First-principles data

## ThTeF2 (Pmmn), -0.8% uniaxial strain along [001]
PET-OMat-S (machine-learned potential) results
energy relative to the unstrained cell: 0.249 meV/atom
uniaxial stress, positive in tension: -0.532 GPa

## ZnTe (P6422), -2.4% biaxial strain in the (11-20) plane
r2SCAN results
energy relative to the unstrained cell: 10.28 meV/atom
mean in-plane stress, positive in tension: -2.699 GPa

## In4N3As (P3m1), -3.6% uniaxial strain parallel to [0001]
r2SCAN results
remark: doubtful
energy relative to the unstrained cell: 10.24 meV/atom

## PdTe5 (P2/m), strained +5.4% in shear between [100] and [010]
PET-OMAD-S (machine-learned potential) results
energy relative to the unstrained cell: 10.05 meV/atom
shear stress: 2.146 GPa

## Cs3RbLi2P2 (Pm), -1.5% uniaxial strain parallel to [100]
rev-vdW-DF2 results
energy relative to the unstrained cell: 0.214 meV/atom
uniaxial stress, positive in tension: -0.129 GPa

## Hg5Se2Te3 (R3m), +0.75% uniaxial strain parallel to [1-100]
LDA results
energy relative to the unstrained cell: 0.179 meV/atom
uniaxial stress, positive in tension: 0.267 GPa

## TiPtSSe3 (Pm), (100)-plane biaxial strain: +1.5%, cell clamped out of plane
r2SCAN+D3(BJ) results
energy relative to the unstrained cell: 4.939 meV/atom
mean in-plane stress, positive in tension: 2.446 GPa

## cristobalite-type aluminium orthophosphate (I-4), +2.25% [100] uniaxial strain, lateral dimensions fixed
LDA results
energy relative to the unstrained cell: 1.240 meV/atom
uniaxial stress, positive in tension: 1.298 GPa

## niobium diphosphide (NbP2) (C2/m), +1.2% uniaxial strain parallel to [010]
AM05 results
energy relative to the unstrained cell: 1.553 meV/atom
uniaxial stress, positive in tension: 2.898 GPa

## Zn3Ga2Se6 (R3), +1% uniaxial strain parallel to [0001]
r2SCAN results
energy relative to the unstrained cell: 0.727 meV/atom
uniaxial stress, positive in tension: 0.971 GPa

## indium gallium zinc oxide (InGaZnO4) (R3m), -2% (0001) biaxial strain
vdW-DF-C09 results
energy relative to the unstrained cell: 8.071 meV/atom
mean in-plane stress, positive in tension: -5.728 GPa

## ScAlN2 (Pmmn), -1.5% uniaxial strain parallel to [100]
SevenNet-l3i5 (machine-learned potential) results
energy relative to the unstrained cell: 2.786 meV/atom
uniaxial stress, positive in tension: -6.002 GPa

## Rb2AsOF5 (I4mm), -1% (110) biaxial strain
r2SCAN results
energy relative to the unstrained cell: 0.329 meV/atom
mean in-plane stress, positive in tension: -0.305 GPa

## two-layer pseudowollastonite (monocalcium silicate), +1% (001) biaxial strain
rigid-ion Morse (force field) results
energy relative to the unstrained cell: 0.640 meV/atom
mean in-plane stress, positive in tension: 0.714 GPa

## α-dimagnesium tricarbide, -1.2% (001) biaxial strain
r2SCAN+rVV10 results
energy relative to the unstrained cell: 2.446 meV/atom
mean in-plane stress, positive in tension: -2.545 GPa

## orthorhombic perovskite strontium zirconium trioxide (Pnma), (001)-plane biaxial strain: +2%, cell clamped out of plane
PET-OMat-S (machine-learned potential) results
energy relative to the unstrained cell: 11.56 meV/atom
mean in-plane stress, positive in tension: 6.253 GPa

## TiWCu (P4/nmm), +3.6% biaxial strain in the (110) plane
PET-MAD-S 1.6 (machine-learned potential) results
energy relative to the unstrained cell: 35.29 meV/atom
mean in-plane stress, positive in tension: 10.22 GPa

## PdSnF6 (R-3), +0.75% (0001) biaxial strain
PET-MAD-S 1.6 (machine-learned potential) results
energy relative to the unstrained cell: 0.139 meV/atom
mean in-plane stress, positive in tension: 0.197 GPa

## stannous sulfide (SnS) (P3m1), -0.75% (0001) biaxial strain
rev-vdW-DF2 results
remark: doubtful: it relaxed to a cell whose proportions differ from the given one's by over 8%
energy relative to the unstrained cell: 0.576 meV/atom
mean in-plane stress, positive in tension: -0.414 GPa

## LiFeF6 (R-3), +3.6% shear strain between [0001] and [11-20]
PET-OMat-S (machine-learned potential) results
energy relative to the unstrained cell: 0.894 meV/atom
shear stress: 0.683 GPa

## Sr2ZrTiO6 (C2/m), +1.6% (001) biaxial strain
PBEsol results
energy relative to the unstrained cell: 5.945 meV/atom
mean in-plane stress, positive in tension: 4.616 GPa

## TaPtAl (F-43m), -1.2% uniaxial strain along [110]
PBEsol results
energy relative to the unstrained cell: 1.927 meV/atom
uniaxial stress, positive in tension: -2.714 GPa

## Ga3P2As (P3m1), -0.75% (0001) biaxial strain
MS2 results
energy relative to the unstrained cell: 1.510 meV/atom
mean in-plane stress, positive in tension: -1.481 GPa

## B3 magnesium telluride, -2% (111) biaxial strain
PET-OMAD-S (machine-learned potential) results
energy relative to the unstrained cell: 4.608 meV/atom
mean in-plane stress, positive in tension: -1.147 GPa